Computed values

With LDA, we obtain for aluminum-doped TiO2 anatase (4 Al in place of titanium and 2 vacant oxygen sites in 12 formula units) (single stress-free SQS cell, P1, axes as in undistorted anatase, a ≤ b, mechanically clamped monodomain at 0 K) (remark: the same calculation in r2SCAN+rVV10 missed its lab check) an isotropic average of the static dielectric tensor of 14.7, a total (electronic + ionic) dielectric constant along a of 14.6, an εb(0) of 14.6 and a zero-frequency relative permittivity for E ∥ c of 14.9. Calculations on polar orthorhombic (Pca21) Hf0.5Zr0.5O2 with La on 6.25% of the cation sites and Ta on 6.25% of the cation sites ((001) film at 0% biaxial strain, one quasi-random Hf14Zr14La2Ta2O64 cell) with r²SCAN (remark: not checked against measurements) yield a tr(ε^S)/3 (static, relative) of 25.9, a film k value (static, out-of-plane, fixed strain) of 27.0, a mean optical dielectric constant of 4.91, a κ along the long axis a (static, fixed strain) of 22.0, a clamped static relative permittivity along b of 28.7 and a clamped static relative permittivity along the polar axis c of 27.0. With r²SCAN, we obtain for monoclinic P21/c HfO2 with 3.12% cation-site Ca doping and 1.56% of O sites vacant for charge compensation (coherent with the (111) plane of the polar phase at +2% biaxial strain, in its own most stable orientation, one SQS supercell (Hf31CaO63)) (remark: not checked against measurements) a tr(ε^S)/3 (static, relative) of 18.5, a static ε^S33 in the film frame, long axis at ~55° and twofold axis at ~55° to the film normal, normal within the obtuse monoclinic angle of 19.6, a mean optical dielectric constant of 4.62, a lowest principal static dielectric constant at constant strain of 15.4, a middle principal static relative permittivity at fixed strain of 19.8 and a largest principal static relative permittivity ε^S of 20.2. Calculations on the tetragonal polymorph of HfO2 (P42/nmc) with 12.5% of its cation sites taken by Ga and 12.5% by Ta (σ = 0, single SQS configuration, Hf24Ga4Ta4O64) with PBEsol (remark: the same calculation in r2SCAN+rVV10 missed its lab check; the tetragonal cell is distorted, and is tetragonal only on average; the cell is held, and may deform if free; functionals disagree widely) yield a tr(ε^S)/3 (static, relative) of 55.2, a lowest principal static dielectric constant at constant strain of 19.0, a middle principal static relative permittivity at fixed strain of 59.7 and a largest principal static relative permittivity ε^S of 86.8. Calculations on NaTaO3 with the perovskite structure ((001) film at -3% biaxial strain, space group Pna21, pseudocubic axes a ≤ b, single domain at 0 K and fixed strain) with r2SCAN+rVV10 with PBEsol's Born charges and ε∞ (remark: this method missed its lab check; the cell is polar, so this may be a frozen ferroelectric's response; the soft mode is very sensitive to the pseudopotentials) yield an isotropic average of the static dielectric tensor of 90.0, a total (electronic + ionic) out-of-plane dielectric constant of 171, a total (electronic + ionic) dielectric constant along a of 49.5, an εb(0) of 49.5 and a zero-frequency relative permittivity for E ∥ c of 171. Calculations on monoclinic P21/c HfO2 with 3.12% cation-site Ba doping and 1.56% of O sites vacant for charge compensation (coherent with the (111) plane of the polar phase at +2% biaxial strain, in its own most stable orientation, one SQS supercell (Hf31BaO63)) with LDA (remark: not checked against measurements) yield a tr(ε^S)/3 (static, relative) of 18.6, a static ε^S33 in the film frame, long axis at ~55° and twofold axis at ~55° to the film normal, normal within the obtuse monoclinic angle of 19.6, a mean optical dielectric constant of 5.12, a lowest principal static dielectric constant at constant strain of 15.6, a middle principal static relative permittivity at fixed strain of 19.8 and a largest principal static relative permittivity ε^S of 20.3. Calculations on B1 MgO with 2 substitutional Be on the Mg sublattice per 16-formula-unit supercell (one quasi-random cell, (111) film clamped to the lattice of VN, space group P1, pseudocubic axes a ≤ b ≤ c, single domain at 0 K and fixed strain) with LDA (remark: the same calculation in r2SCAN+rVV10 missed its lab check; r2SCAN+rVV10 misses the rise in permittivity seen in real (Be,Mg)O films) yield an isotropic average of the static dielectric tensor of 9.99, a total (electronic + ionic) out-of-plane dielectric constant of 9.60, a total (electronic + ionic) dielectric constant along a of 10.7, an εb(0) of 9.55 and a zero-frequency relative permittivity for E ∥ c of 9.78. Calculations on tetragonal Hf0.5Zr0.5O2 in P42/nmc with Gd at 12.5% and Ce at 6.25% of the cation sites and O vacancies at 3.12% of the O sites for charge neutrality (σ = 0, single SQS configuration, Hf13Zr13Gd4Ce2O62) with r²SCAN (remark: the same calculation in r2SCAN+rVV10 missed its lab check; the tetragonal cell is distorted, and is tetragonal only on average; nearer to cubic than to tetragonal) yield a tr(ε^S)/3 (static, relative) of 29.4, a lowest principal static dielectric constant at constant strain of 27.5, a middle principal static relative permittivity at fixed strain of 28.7 and a largest principal static relative permittivity ε^S of 31.9. Calculations on t-HfO2 (P42/nmc) with 3.12% N on the anion sites and 1.56% compensating O vacancies (per O site) (in-plane lattice fixed to that of the (111)-oriented polar phase under -2% biaxial strain, own lowest-energy orientation, Hf32O61N2 supercell) with r2SCAN+rVV10 (remark: this method missed its lab check; the tetragonal cell is distorted, and is tetragonal only on average) yield a tr(ε^S)/3 (static, relative) of 31.8, a zero-frequency out-of-plane permittivity, strain-clamped, with the fourfold axis roughly 55° from the film normal of 33.1, a lowest principal static dielectric constant at constant strain of 20.0, a middle principal static relative permittivity at fixed strain of 34.5 and a largest principal static relative permittivity ε^S of 40.9. Calculations on Ga-doped polar orthorhombic ZrO2 (Pca2₁) with Ga on 6.25% of cation sites and charge-compensating vacancies on 1.56% of O sites ((001) film, +2% epitaxial strain, one Zr30Ga2O63 SQS supercell) with r²SCAN (remark: not checked against measurements; the polar phase is strongly distorted) yield a tr(ε^S)/3 (static, relative) of 31.1, a film k value (static, out-of-plane, fixed strain) of 36.4, a mean optical dielectric constant of 4.93, a κ along the long axis a (static, fixed strain) of 21.9, a clamped static relative permittivity along b of 35.0 and a clamped static relative permittivity along the polar axis c of 36.4. Calculations on perovskite BaTiO3 with 2 La substituting for Ba and 1 Ba vacancy per 8 formula units (most stable arrangement identified, unstressed, Cm (No. 8), pseudo-cubic frame a ≤ b ≤ c, mechanically clamped monodomain at 0 K) with r2SCAN+rVV10 with PBEsol's Born charges and ε∞ (remark: this method missed its lab check; functionals disagree over twofold along one direction; functionals disagree on how polar it is; the cell is polar, so this may be a frozen ferroelectric's response) yield an isotropic average of the static dielectric tensor of 142, a total (electronic + ionic) dielectric constant along a of 194, an εb(0) of 116 and a zero-frequency relative permittivity for E ∥ c of 116. Calculations on HfO2 in the tetragonal P42/nmc structure with Al replacing 6.25% of the cations, charge-balanced by vacancies on 1.56% of the O sites (coherent with the (111) plane of the polar phase at -3% biaxial strain, in its own most stable orientation, one SQS supercell (Hf30Al2O63)) with LDA (remark: the same calculation in r2SCAN+rVV10 missed its lab check; the tetragonal cell is distorted, and is tetragonal only on average) yield a tr(ε^S)/3 (static, relative) of 21.9, a zero-frequency out-of-plane permittivity, strain-clamped, with the fourfold axis roughly 55° from the film normal of 22.3, a lowest principal static dielectric constant at constant strain of 17.1, a middle principal static relative permittivity at fixed strain of 22.4 and a largest principal static relative permittivity ε^S of 26.2. With PBEsol, we obtain for polar orthorhombic Hf0.25Zr0.75O2 (space group 29) with a cation-site Ce fraction of 6.25% (σ = 0, single SQS configuration, Zr23Hf7Ce2O64) a tr(ε^S)/3 (static, relative) of 26.7, a κ along the long axis a (static, fixed strain) of 23.1, a clamped static relative permittivity along b of 28.9 and a clamped static relative permittivity along the polar axis c of 28.1. Calculations on monoclinic P21/c Hf0.5Zr0.5O2 with 6.25% cation-site Er doping and 1.56% of O sites vacant for charge compensation (σ = 0, single SQS configuration, Hf15Zr15Er2O63) with r2SCAN+rVV10 yield a tr(ε^S)/3 (static, relative) of 18.1, a lowest principal static dielectric constant at constant strain of 15.3, a middle principal static relative permittivity at fixed strain of 18.7 and a largest principal static relative permittivity ε^S of 20.2. With PBEsol, we obtain for tetragonal (P42/nmc) ZrO2 with Sc on 3.12% of the cation sites and Nb on 3.12% of the cation sites (stress-free, one quasi-random Zr30ScNbO64 cell) (remark: the same calculation in r2SCAN+rVV10 missed its lab check) a tr(ε^S)/3 (static, relative) of 54.0, a lowest principal static dielectric constant at constant strain of 20.0, a middle principal static relative permittivity at fixed strain of 70.4 and a largest principal static relative permittivity ε^S of 71.6. With PBEsol, we obtain for monoclinic ZrO2, space group P21/c, with Ce substituted on 12.5% of the cation sublattice (coherent with the (111) plane of the polar phase at +2% biaxial strain, in its own most stable orientation, one SQS supercell (Zr28Ce4O64)) (remark: not checked against measurements) a tr(ε^S)/3 (static, relative) of 24.4, a static ε^S33 in the film frame, long axis at ~55° and twofold axis at ~55° to the film normal, normal within the obtuse monoclinic angle of 25.1, a mean optical dielectric constant of 5.79, a lowest principal static dielectric constant at constant strain of 21.3, a middle principal static relative permittivity at fixed strain of 25.3 and a largest principal static relative permittivity ε^S of 26.7. Calculations on tetragonal (P42/nmc) Hf0.5Zr0.5O2 with Ta on 3.12% of the cation sites and N on 1.56% of the anion sites (stress-free, one quasi-random Zr16Hf15TaO63N cell) with r²SCAN (remark: the same calculation in r2SCAN+rVV10 missed its lab check; functionals disagree widely) yield a tr(ε^S)/3 (static, relative) of 77.6, a lowest principal static dielectric constant at constant strain of 18.2, a middle principal static relative permittivity at fixed strain of 101.9 and a largest principal static relative permittivity ε^S of 112.7. With r2SCAN+rVV10, we obtain for Ba-doped polar orthorhombic Hf0.5Zr0.5O2 (Pca2₁) with Ba on 3.12% of cation sites and charge-compensating vacancies on 1.56% of O sites ((001) film, 0% epitaxial strain, one Zr16Hf15BaO63 SQS supercell) (remark: not checked against measurements) a tr(ε^S)/3 (static, relative) of 23.3, a film k value (static, out-of-plane, fixed strain) of 24.9, a mean optical dielectric constant of 4.88, a κ along the long axis a (static, fixed strain) of 20.6, a clamped static relative permittivity along b of 24.4 and a clamped static relative permittivity along the polar axis c of 24.9. With LDA, we obtain for rutile TiO2 with 1 Al for Ti and 1 Ta for Ti in 8 formula units (lowest arrangement found, (110) film clamped to the lattice of RuO2, space group Cm, the ideal rutile cell's axes a ≤ b, single domain at 0 K and fixed strain) (remark: the same calculation in r2SCAN+rVV10 missed its lab check; for one orientation of the dopants; the cell is polar, so this may be a frozen ferroelectric's response; undoped rutile TiO2 comes out much too soft) an isotropic average of the static dielectric tensor of 119, a total (electronic + ionic) out-of-plane dielectric constant of 112, a total (electronic + ionic) dielectric constant along a of 102, an εb(0) of 102 and a zero-frequency relative permittivity for E ∥ c of 153. With r2SCAN+rVV10 with PBEsol's Born charges and ε∞, we obtain for (Ga, Ta) co-doped SrHfO3 perovskite (1 Ga and 1 Ta on Hf sites per 8 f.u.) (lowest arrangement found, stress-free, space group P-1, pseudocubic axes a ≤ b ≤ c, single domain at 0 K and fixed strain) (remark: this method missed its lab check) an isotropic average of the static dielectric tensor of 31.0, a total (electronic + ionic) dielectric constant along a of 30.9, an εb(0) of 29.4 and a zero-frequency relative permittivity for E ∥ c of 32.7. Calculations on P21/c ZrO2 with 3.12% of the cations replaced by Y and 3.12% by Nb (σ = 0, single SQS configuration, Zr30YNbO64) with r²SCAN yield a tr(ε^S)/3 (static, relative) of 20.5, a lowest principal static dielectric constant at constant strain of 16.7, a middle principal static relative permittivity at fixed strain of 21.5 and a largest principal static relative permittivity ε^S of 23.3. Calculations on anatase TiO2 with 2 In for Ti and 1 O vacancy in 24 formula units (lowest arrangement found, stress-free, space group Pmm2, the ideal anatase cell's axes a ≤ b, single domain at 0 K and fixed strain) with r2SCAN+rVV10 with PBEsol's Born charges and ε∞ (remark: this method missed its lab check) yield an isotropic average of the static dielectric tensor of 49.8, a total (electronic + ionic) dielectric constant along a of 75.4, an εb(0) of 49.7 and a zero-frequency relative permittivity for E ∥ c of 24.2. Calculations on m-ZrO2 (space group P21/c) with substitutional La at 6.25% of cation sites and H at 3.12% of anion sites (σ = 0, single SQS configuration, Zr30La2O62H2) with HSE06 yield a tr(ε^S)/3 (static, relative) of 20.0, a lowest principal static dielectric constant at constant strain of 16.9, a middle principal static relative permittivity at fixed strain of 20.9 and a largest principal static relative permittivity ε^S of 22.2. Calculations on polar orthorhombic ZrO2 whose cation sites are 6.25% La and 6.25% Al, with 3.12% of the O sites vacant to compensate (σ = 0, single SQS configuration, Zr28La2Al2O62) with HSE06 (remark: the polar phase is strongly distorted; linear only in small fields) yield a tr(ε^S)/3 (static, relative) of 34.4, a κ along the long axis a (static, fixed strain) of 21.9, a clamped static relative permittivity along b of 31.1 and a clamped static relative permittivity along the polar axis c of 50.4. With LDA, we obtain for monoclinic ZrO2, space group P21/c, with Ce substituted on 6.25% of the cation sublattice (coherent with the (001) plane of the polar phase at +2% biaxial strain, in its own most stable orientation, one SQS supercell (Zr30Ce2O64)) (remark: not checked against measurements) a tr(ε^S)/3 (static, relative) of 20.1, a static permittivity normal to the film at fixed strain, with its long axis in the film's plane and its twofold axis in the film's plane of 22.7, a mean optical dielectric constant of 5.40, a lowest principal static dielectric constant at constant strain of 17.1, a middle principal static relative permittivity at fixed strain of 20.4 and a largest principal static relative permittivity ε^S of 22.7. With HSE06, we obtain for N-doped monoclinic ZrO2 (P21/c) with N on 6.25% of anion sites and charge-compensating vacancies on 3.12% of O sites (unstrained Zr32O58N4 supercell) a tr(ε^S)/3 (static, relative) of 19.3, a lowest principal static dielectric constant at constant strain of 17.1, a middle principal static relative permittivity at fixed strain of 20.0 and a largest principal static relative permittivity ε^S of 20.8. With r2SCAN+rVV10, we obtain for Nd-doped polar orthorhombic HfO2 (Pca2₁) with Nd on 6.25% of cation sites and charge-compensating vacancies on 1.56% of O sites ((111) film, +2% epitaxial strain, one Hf30Nd2O63 SQS supercell) (remark: not checked against measurements) a tr(ε^S)/3 (static, relative) of 24.9, a film k value (static, out-of-plane, fixed strain) of 23.1, a mean optical dielectric constant of 4.69, a κ along the long axis a (static, fixed strain) of 20.7, a clamped static relative permittivity along b of 25.8 and a clamped static relative permittivity along the polar axis c of 28.3. Calculations on monoclinic P21/c HfO2 with 18.8% cation-site La doping and 4.69% of O sites vacant for charge compensation (σ = 0, single SQS configuration, Hf26La6O61) with r²SCAN yield a tr(ε^S)/3 (static, relative) of 19.4, a lowest principal static dielectric constant at constant strain of 17.1, a middle principal static relative permittivity at fixed strain of 19.6 and a largest principal static relative permittivity ε^S of 21.4. With r2SCAN+rVV10, we obtain for Ge-substituted ZrO2 with the tetragonal P42/nmc structure and an Ge cation fraction of 9.38% (σ = 0, single SQS configuration, Zr29Ge3O64) (remark: this method missed its lab check; the cell is held, and may deform if free) a tr(ε^S)/3 (static, relative) of 37.1, a lowest principal static dielectric constant at constant strain of 19.3, a middle principal static relative permittivity at fixed strain of 42.4 and a largest principal static relative permittivity ε^S of 49.8. With PBEsol, we obtain for HfO2 in the tetragonal P42/nmc structure with Co replacing 9.38% of the cations, charge-balanced by vacancies on 4.69% of the O sites (σ = 0, single SQS configuration, Hf29Co3O61) (remark: the same calculation in r2SCAN+rVV10 missed its lab check; the tetragonal cell is distorted, and is tetragonal only on average; the gap is narrow, which makes responses unsure) a tr(ε^S)/3 (static, relative) of 25.4, a lowest principal static dielectric constant at constant strain of 22.5, a middle principal static relative permittivity at fixed strain of 25.8 and a largest principal static relative permittivity ε^S of 28.0. With LDA, we obtain for polar orthorhombic (Pca21) HfO2 with Sr on 3.12% of the cation sites and compensating vacancies on 1.56% of the O sites ((111) film at +3% biaxial strain, one quasi-random Hf31SrO63 cell) (remark: not checked against measurements) a tr(ε^S)/3 (static, relative) of 26.1, a film k value (static, out-of-plane, fixed strain) of 25.6, a mean optical dielectric constant of 5.08, a κ along the long axis a (static, fixed strain) of 22.1, a clamped static relative permittivity along b of 27.6 and a clamped static relative permittivity along the polar axis c of 28.5. With r2SCAN+rVV10 with PBEsol's Born charges and ε∞, we obtain for LaScO3 with the perovskite structure (monodomain epitaxial (111) film, misfit strain +2%, P21/c symmetry, a ≤ b ≤ c in pseudocubic notation, at 0 K and constant strain) (remark: not checked against measurements) an isotropic average of the static dielectric tensor of 32.0, a total (electronic + ionic) out-of-plane dielectric constant of 30.9, a total (electronic + ionic) dielectric constant along a of 31.4, an εb(0) of 31.4 and a zero-frequency relative permittivity for E ∥ c of 33.2.